CrIr4Ru in Amm2 by LDA (remark: doubtful: it includes the strain energy of another functional's geometry) → alloy formation enthalpy from the Amm2 parent compounds CrRu5 and CrIr5 -60.95 meV per atom